With PBE, we obtain for the (100) WAlBi surface in I4mm (5.3-Å-thick slab) a surface energy per unit area of 1.0 J m⁻².